Computed values

Task: estimate the hybrid DFT (HSE06) result for bismuth–nitrogen-vacancy complex, with bismuth on the boron sublattice, in a free-standing hexagonal BN monolayer (remark: such values missed their lab check).
Answer: donor level (+/0) above E_v 1.76 eV, (+1/0) transition level referenced to vacuum -4.81 eV, acceptor level (0/-) above E_v 3.79 eV and (0/-1) transition level referenced to vacuum -2.78 eV

Q: What does DFT (r2SCAN) give for wurtzite GaN co-doped with Be (16.7% of cation sites) and Ti (16.7% of cation sites) (fully relaxed, one Ga32Be8Ti8N48 SQS, uniform switching through the layered hexagonal (P6_3/mmc) structure) (remark: not checked against measurements)?
A: The ferroelectric switching barrier is 316.0 meV per formula unit, the ΔE between final and initial polarization states, E_final − E_initial, with dopants kept on their original sites is 0.0 meV per formula unit and the switched charge density along c divided by two (P_s) is 133.6 μC/cm2.

Task: estimate the rev-vdW-DF2 result for an ordered monolayer of the phosphonic acid C6H7O3P (R-PO(OH)2 → RPO3* + H2, R = phenyl) on bare Al(111) (4.84 molecules per nm², 2 per cell) (remark: this kind of calculation missed its lab check; the molecules pull a cation off the surface, and may etch it).
Answer: z_max(molecules) − z_max(uncoated surface), excluding H atoms 8.1 Å

Task: estimate the r²SCAN-D4/SMD//B3LYP-D4 with no outer waters result for the aqueous conversion of [Ca(SO4)(OH)(H2O)5]⁻ (distorted pentagonal bipyramidal, singlet, ligand bound by 1 sulfuryl O) to [Ca(SO4)(OH)(H2O)6]⁻ (dodecahedral, singlet, ligand bound by 1 sulfuryl O) (balanced by liquid water; ligand, in any protonation state: sulfate) (remark: not checked against measurements).
Answer: standard free energy change ΔG° at 25 °C 5.8 kJ mol⁻¹

Q: What does r²SCAN molecular dynamics give for the recoil ejection of CuO from the surface of O/Cu(111) at a coverage of 4.6 atoms/nm² (single trajectory, E_recoil = 7.869 eV, whole-group kick of CuO (shared ligands counted) outward along the surface normal, 9 Cu-Cu + 2 O-Cu anchoring bonds, Cu depth 1.10 Å below the highest atom, 0.66 nm² cell at 0 K)?
A: The maximum pull-back force F_max(CuO) is 3.64 eV/Å, the Δz of CuO at F_max is 1.55 Å, the polar ejection angle θ of CuO at the moment of escape is 51 deg, the E_∥ of CuO as it clears the surface is 0.22 eV, the rotational and vibrational kinetic energy of CuO on leaving the surface is 0.64 eV and the E_k(slab) when the CuO gets clear of the surface is 0.49 eV.

Task: estimate the ωB97M-V/SMD//B3LYP-D4 result for the aqueous cleavage of the Ti-N bond of Ti(OOH)(OH)2-NHTi(OH)3 (a cluster model of titanium nitride in peroxide) by H2O2 (keeping its O-O bond) (explicit solvation by 3 further H2O, 1 mol dm⁻³ etchant, mechanism in which the metal first coordinates the new ligand) (remark: this method missed its lab check; includes the metal's uptake of water; the metal may hold too few waters; forms with a further bridge, which can be much lower, were left out).
Answer: electronic energy of the entrance-channel complex relative to the separated-reactant asymptote -85.3 kJ mol⁻¹, electronic energy of the first transition state (Ti-O bond formation) relative to the separated reactants -62.6 kJ mol⁻¹, E_el(INT1, bond intact, new non-water group on the metal) − E_el(separated reactants) -67.9 kJ mol⁻¹, electronic energy of the second saddle point (H transfer) relative to the separated-reactant asymptote -74.8 kJ mol⁻¹, electronic energy of the second reaction intermediate referenced to the free reactants (before bond cleavage, metal bearing a new non-water ligand) -112.9 kJ mol⁻¹ and electronic energy change from the separated reactants to transition state 3 (hydrogen transfer) -94.6 kJ mol⁻¹

Q: What does RPBE + harmonic transition-state theory on rescaled rev-vdW-DF2 geometries and vibrations give for inward diffusion of F at the Si/Ti-terminated C54-TiSi2(131) surface (axes a < b < c, the most weakly bound atom of an adsorbed layer of 9.5 F atoms/nm² (7 per cell), with the others left on the surface, from its most stable site on the surface to that up to 2.15 Å deep) (remark: not checked against measurements; metastable, as a structure with a displaced host atom lies lower; rough, as the saddle is mainly a motion of other atoms; the saddle leads to a state with another adatom moved)?
A: The lg(k/s⁻¹) at 200 °C is -23.0, the lg(k/s⁻¹) at 300 °C is -16.8 and the lg(k/s⁻¹) at 400 °C is -12.5.

Q: What does CCSD(T)//ωB97X-D3(BJ) give for the gas-phase addition MoO2Br2 + HF → MoO(OH)Br2F (remark: not checked against measurements; its basis overbinds saddles with such heavy atoms, so the barrier is probably too low)?
A: The activation enthalpy at 298 K relative to the separated reactants on the singlet surface is 67.4 kJ mol⁻¹.